Formula  Space group  System  Functional  Remark  ΔE$_f$ [eV per atom]
Zn$_4$Mg$_4$SeTe$_7$  Pmm2, no. 25  -  optPBE-vdW  -  -0.7
Ba$_2$TeH$_2$  I4/mmm, no. 139  -  PET-OMAD-S (machine-learned potential)  -  -1.0
RhPdCuIn  F-43m  -  DFT (LDA)  -  -0.3
Mn2VS4  C2/m  -  hybrid DFT (HSE06)  doubtful: it includes the strain energy of another functional's geometry  -1.1
Zn$_3$Pd$_2$Sc$_3$  P$\bar{6}$2m, no. 189  -  DFT-PBEsol  -  -0.6
VPbBaO$_4$  Cmcm, no. 63  -  optPBE-vdW  doubtful: it includes the strain energy of another functional's geometry  -2.4
TiTa4Mn5  P4/mmm  -  DFT-PBEsol  -  -0.3
TaHfSe$_2$Te$_2$  P2/m, no. 10  atomically thin sheet, 1 layer thick  DFT (LDA)  doubtful: it includes the strain energy of another functional's geometry  -0.7
CoLaB$_2$  Cc, no. 9  -  hybrid DFT (HSE06)  doubtful: it includes the strain energy of another functional's geometry  -0.1
Al$_3$CoRu$_2$  P4/nmm, no. 129  -  DFT (LDA)  doubtful: it includes the strain energy of another functional's geometry  -0.6
AuLaAs  P6$_3$/mmc, no. 194  -  DFT-PBEsol  -  -1.0
Mg3ZrAu2  Pmc21  -  hybrid DFT (HSE06)  doubtful: it includes the strain energy of another functional's geometry  -0.4
LaCN2F  P21/m  -  DFT-PBEsol  -  -1.7
Ba$_3$O$_2$  I4$_1$md, no. 109  -  TM  doubtful: it includes the strain energy of another functional's geometry  -2.0
V$_2$Ti$_3$C$_5$  C2/m, no. 12  -  hybrid DFT (HSE06)  -  -0.8
Ti$_2$CaSrF$_{12}$  R$\bar{3}$m, no. 166  -  PET-MAD-S 1.6 (machine-learned potential)  -  -3.9